SrHN (110) (I4mm, no. 107) (7.9 Å film) was studied in HSE06 hybrid DFT (remark: doubtful: the cell's symmetry or starting geometry may have kept it from a lower structure), where its valence band maximum below the vacuum level equals 2.7 eV.
Within r²SCAN+D3(BJ)-ATM, the (100) surface of BaSO4 (Pnma) (4.4 Å film) is found to have a valence band maximum below the vacuum level of 6.9 eV.
AlB2PAs2 (100) (Imm2, no. 44) (8.8 Å film) was studied in DFT-LDA, where its valence band maximum below the vacuum level equals 5.5 eV.
Within GAM, MgCdZnSe3 (10-10) (P6_3mc, no. 186) (10.8 Å film) is found to have a valence band maximum below the vacuum level of 5.6 eV.
Within HSE12s, KGdTe4 (100) (P4/nbm, no. 125) (6.7 Å film) is found to have a valence band maximum below the vacuum level of 5.4 eV.
Within r2SCAN meta-GGA, Cd5STe4 (100) (I-4m2, no. 119) (9.0 Å film) is found to have a valence band maximum below the vacuum level of 5.6 eV.
Cu2HgSiSeTe3 (010) (Cm, no. 8) (12.8 Å film) was studied in r²SCAN+SOC (remark: doubtful: the cells may differ in a second way, such as a distortion that only some of them made, so their differences needn't come from the stated change), where its valence band maximum below the vacuum level equals 5.2 eV.
MgZn2Se2Te (100) (Imm2, no. 44) (4.1 Å film) was studied in HSE06 hybrid DFT, where its valence band maximum below the vacuum level equals 6.5 eV.
Within r2SCAN meta-GGA, perovskite BiInO3 (100) (Pna2_1, no. 33) (8.9 Å film) is found to have a valence band maximum below the vacuum level of 6.2 eV.
CaTl2Br4 (001) (C2/m, no. 12) (15.8 Å film) was studied in r2SCAN meta-GGA, where its valence band maximum below the vacuum level equals 6.4 eV.
Within r2SCAN meta-GGA, Al3PAs2 (110) (Cmc2_1, no. 36) (11.9 Å film) is found to have a valence band maximum below the vacuum level of 5.8 eV.
Zn6S5Se (10-10) (P31m, no. 157) (17.2 Å film) was studied in DFT (PBEsol), where its valence band maximum below the vacuum level equals 6.0 eV.
A sheet of ScPS4 was studied in BEEF-vdW, where its valence band maximum below the vacuum level equals 6.8 eV.
The (111) surface of Fr2PdBr6 (Fm-3m) (6.2 Å film) was studied in r²SCAN+D3(BJ)+SOC, where its valence band maximum below the vacuum level equals 6.3 eV.
A sheet of Re2SSeTe2 (P-1, no. 2) (2 layers) was studied in DFT-LDA, where its valence band maximum below the vacuum level equals 5.1 eV.
Within r2SCAN meta-GGA, the (10-10) surface of Pb2CdSe3 (P-3m1) (10.9 Å film) is found to have a valence band maximum below the vacuum level of 5.1 eV.
The (010) surface of HgGa2Se2 (C2/m) (3.7 Å film) was studied in DFT (PBEsol), where its valence band maximum below the vacuum level equals 5.1 eV.
Within HSE06 hybrid DFT, the (11-20) surface of MgCd2STe2 (P3m1) (11.0 Å film) is found to have a valence band maximum below the vacuum level of 6.0 eV.
Within HSE12, Cd3Zn3S4Se2 (100) (C2, no. 5) (12.1 Å film) is found to have a valence band maximum below the vacuum level of 6.7 eV.
Within HSE06 hybrid DFT, Rb2AgCoCl6 (10-10) (P-3m1, no. 164) (17.8 Å film) is found to have a valence band maximum below the vacuum level of 6.1 eV.
Li3SbNi2O6 (010) (C2/m, no. 12) (13.4 Å film) was studied in r²SCAN+rVV10, where its valence band maximum below the vacuum level equals 5.1 eV.
Within DFT (PBEsol), Cd2SSe (110) (I-42d, no. 122) (8.4 Å film) is found to have a valence band maximum below the vacuum level of 5.9 eV.
HgZn2Te3 (010) (Cc, no. 9) (6.6 Å film) was studied in r2SCAN meta-GGA, where its valence band maximum below the vacuum level equals 5.3 eV.
HgC4N2H4Br2 (100) (C2/m, no. 12) (17.9 Å film) was studied in r2SCAN meta-GGA, where its valence band maximum below the vacuum level equals 6.0 eV.